When AlZn₁₅S₁₀Te₆ [P1] is calculated with DFT-r2SCAN (remark: doubtful), the max. atomic spin moment m_s is 0.018 Bohr magnetons.

When a neutral Sn monovacancy in Heusler UNi₂Sn (32-atom cell) is calculated with DFT-PBEsol, the max. atomic spin moment m_s is 1.269 Bohr magnetons.